Simulation summary

Mg3ZnBr8 (magnesium zinc bromide) (#166) by r2SCAN + SOC -> r2SCAN-calculated gap including spin-orbit effects 3.69 eV
Fr4HfS4 (francium hafnium sulfide) (#121) by r2SCAN+rVV10 shifted to the HSE06 gap -> RI at 589 nm (polarization ⊥ c) 2.04, RI at 589 nm (along c) 2.05